Simulation summary

formula & space group & system & measured & functional & remark & result \\
\hline
AuGaAl intermetallic & No. 119 & silver-for-gold substitution (AgAu), under +4.5% of biaxial strain in the (001) plane, 12.5% Ag & - & DFT-PBEsol & - & density of states within about 0.4 eV of the Fermi level 0.301 states/eV per atom \\
ordered Ga₀.₂Al₀.₈As₀.₈Sb₀.₂ & No. 160 & (11-20) surface plane, 6.1 Å film & - & DFT-PBE & - & ionization potential 4.97 eV \\
MnP-type PdGe & Pnma & neutral Pd vacancy, 32-atom cell, Ge-rich & - & DFT-PBEsol & - & defect formation energy 0.69 eV \\
InGaAlAs3 & P3m1 & (11-20) surface, 6.2 Å film & - & DFT-PBEsol & - & ionization potential 5.13 eV \\
Mo2GeSi3 & Amm2 & (010) surface, 9.1 Å film & - & DFT-PBE & - & work function 4.19 eV \\
SnGeO4 & Cmmm & (100) surface, 12.9 Å film & - & SevenNet-0 (machine-learned potential) & - & surface energy 0.94 J/m² \\
ordered Sc₂.₅In₀.₅YN₄ & No. 6 & - & - & DFT-PBEsol & - & mean electron mass 0.23 electron masses \\
Mg₃As₂P₄ & No. 215 & - & - & DFT (r2SCAN) & - & volume 22.4 Å³ per atom \\
AlPN2 & C2/m & sheet, 2 layers & - & PW91 & - & electron affinity 4.26 eV \\
SnCdSeTe & No. 160 & (11-20) surface plane, 6.4 Å film & - & DFT (LDA) & - & ionization potential 5.06 eV \\
yttrium thallium bromide (YTlBr₄) & No. 65 & (010) surface plane, 10.5 Å film & - & HSE06@PBE & - & ionization potential 7.26 eV \\
Sc3InGa2N6 & Cm & Pb substituting for In, 1 in 4 & - & DFT (r2SCAN) & - & calculated widest gap near the Fermi level 1.174 eV; calculated gap between filled and empty levels 0.056 eV \\
Ge₂BiSbTe₅ & No. 8 & (010) surface plane, 9.3 Å film & - & DFT-PBE & doubtful: the gap is so narrow that the bands may be crossed or inverted & calculated smallest direct gap 0.122 eV \\
niobium diselenide & No. 194 & free-standing 2D crystal, 2 layers & - & DFT-PBE & - & density of states within about 0.2 eV of the Fermi level 0.877 states/eV per atom \\
calcium gallium silicide (CaGa₃Si) & No. 107 & (100) surface plane, 6.8 Å film & - & DFT-PBE & - & mean distance to the nearest neighbour 2.691 Å; distance between the film's outermost nuclei 4.771 Å; shortest distance between two atoms 2.495 Å \\
zinc blende magnesium oxide & - & (110) surface plane, 9.8 Å film & MgO (rocksalt, Fm-3m): electron affinity = 0.85 eV (300 K) & DFT-PBE & - & electron affinity 2.69 eV \\
NiO₈ICl & No. 146 & - & - & r²SCAN+rVV10 & - & net moment 0.18 μB per atom \\
zirconia & - & slab cut parallel to the (001) plane, about 8 Å thick & - & DFT-PBEsol & - & ionization potential 5.18 eV \\
palladium nickel silicide (PdNiSi₂) & No. 26 & (010) surface plane, 5.9 Å film & - & DFT-PBE & - & mean distance to the nearest neighbour 2.354 Å; distance between the film's outermost nuclei 4.804 Å; shortest distance between two atoms 2.320 Å \\
BiYCd₂O₄Br₂ & No. 6 & - & - & HSE06@PBE & - & calculated band gap 3.94 eV \\
ordered In₀.₆Al₀.₄As₀.₄Sb₀.₆ & No. 44 & (100) surface plane, 6.7 Å film & - & SevenNet-l3i5 (machine-learned potential) & - & surface energy 0.41 J/m² \\
Cd3HgSe2S2 & Pm & - & - & Stillinger-Weber (force field) & - & volume 26.3 Å³ per atom \\
hafnium tin sulfide (HfSnS₄) & No. 10 & - & - & PBE+D3(BJ) & - & mean spacing of the layers 5.789 Å \\
rubidium sulfide & - & slab cut parallel to the (111) plane, about 9 Å thick, with Na for the outermost Rb & - & DFT-PBE & - & mean distance to the nearest neighbour 3.304 Å; height between the outermost atoms 5.872 Å; distance from a replaced site to the nearest atom of the rest of the film 3.272 Å \\